DFT results

According to DFT (PBE), a (111) surface slab of elemental tantalum (Ta) (~10 Å thick) has a DOS near E_F (about ±0.2 eV) of 1.159 states/eV per atom.

At the r2SCAN+rVV10 level, YSn3 (111) in Pm-3m, no. 221 (film 8.0 angstroms in thickness) (remark: doubtful) shows a DOS near E_F (about ±0.2 eV) of 0.317 states/eV per atom.

According to r2SCAN meta-GGA, LaCo2Ge in R-3m (remark: doubtful) has a DOS near E_F (about ±0.2 eV) of 0.748 states/eV per atom.

At the r2SCAN meta-GGA level, ordered Ge0.75Sn0.25 in C2/m, no. 12 shows a DOS near E_F (about ±0.2 eV) of 0.052 states/eV per atom.

According to r2SCAN meta-GGA, Be3Mn (111) in Pm-3m, no. 221 (film 7.4 angstroms in thickness) has a DOS near E_F (about ±0.2 eV) of 0.432 states/eV per atom, a near-E_F spin polarization of -23.18 % and a largest atomic spin magnetic moment of 2.164 Bohr magnetons.

At the DFT (PBEsol) level, the (10-10) surface of TiCoSi in P-62m (10.3 Å film) shows a DOS near E_F (about ±0.2 eV) of 1.010 states/eV per atom.

At the DFT (PBEsol) level, ordered TiSi0.5Ge0.5 in C2/m, no. 12 shows a DOS near E_F (about ±0.2 eV) of 0.530 states/eV per atom and a Fermi velocity averaged over the Fermi surface of 3.500 10⁵ m/s.

At the DFT (PBEsol) level, VIr3 in Pm-3m, no. 221 shows a DOS near E_F (about ±0.2 eV) of 0.561 states/eV per atom and a Fermi velocity averaged over the Fermi surface of 4.640 10⁵ m/s.

According to RPBE, fluorite-type nickel disilicide (111) (film 12.4 angstroms in thickness) has a DOS near E_F (about ±0.2 eV) of 0.304 states/eV per atom.

At the DFT (PBE) level, Cu2GeSe4 (101) in I-42m, no. 121 (film 4.8 angstroms in thickness) shows a DOS near E_F (about ±0.2 eV) of 0.899 states/eV per atom.

According to DFT (PBE), Ta3MoCo2 (110) in Fmm2, no. 42 (film 4.3 angstroms in thickness) has a DOS near E_F (about ±0.2 eV) of 1.155 states/eV per atom.

At the DFT-LDA level, AlCu (110) in P4/mmm, no. 123 (film 4.0 angstroms in thickness) shows a DOS near E_F (about ±0.2 eV) of 0.354 states/eV per atom.

At the DFT (PBEsol) level, Hf2TaC3 (10-10) in P-3m1, no. 164 (film 5.6 angstroms in thickness) shows a DOS near E_F (about ±0.2 eV) of 0.348 states/eV per atom.

At the DFT-LDA level, CsCl-type LiAg in Pm-3m shows a DOS near E_F (about ±0.2 eV) of 0.291 states/eV per atom and a Fermi velocity averaged over the Fermi surface of 8.813 10⁵ m/s.

According to optB88-vdW, IrPt3 (110) in P4/mmm, no. 123 (film 7.9 angstroms in thickness) has a DOS near E_F (about ±0.2 eV) of 1.603 states/eV per atom.

According to DFT (PBEsol), the (0001) surface of α-Zr in P63/mmc (15.5 Å film) has a DOS near E_F (about ±0.2 eV) of 1.338 states/eV per atom.

At the r2SCAN+D3(BJ) level, the (111) surface plane of copper (Cu) in Fm-3m, no. 225 (film 8.4 angstroms in thickness) shows a DOS near E_F (about ±0.2 eV) of 0.328 states/eV per atom.

According to DFT (PBEsol), PdPtSbSn (11-20) in P3m1, no. 156 (film 6.2 angstroms in thickness) has a DOS near E_F (about ±0.2 eV) of 0.474 states/eV per atom.

At the DFT (PBE) level, orthorhombic nickel monosilicide (001) in Pnma, no. 62 (film 8.3 angstroms in thickness) shows a DOS near E_F (about ±0.2 eV) of 0.476 states/eV per atom.

According to DFT (PBE), Si2CGe in Pmc21, no. 26 has a DOS near E_F (about ±0.2 eV) of 0.090 states/eV per atom.

According to r2SCAN meta-GGA, Ti3SeS2 (010) in Cm, no. 8 (film 8.2 angstroms in thickness) has a DOS near E_F (about ±0.2 eV) of 0.633 states/eV per atom.

According to DFT-LDA, ReSTe in P63mc, no. 186 has a DOS near E_F (about ±0.2 eV) of 0.769 states/eV per atom.

At the LDA+SOC level, HfSeTe in P3m1, no. 156 shows a DOS near E_F (about ±0.2 eV) of 0.260 states/eV per atom and a Fermi velocity averaged over the Fermi surface of 4.267 10⁵ m/s.

According to DFT (PBE), ScTaC2 (11-20) in R-3m, no. 166 (film 7.9 angstroms in thickness) has a DOS near E_F (about ±0.2 eV) of 0.343 states/eV per atom.